Simulation summary

crystal	symmetry	theory	valence band maximum below the vacuum level [eV]
Ga2V3S6(0001) surface	P-3m1, no. 164	r²SCAN	3.95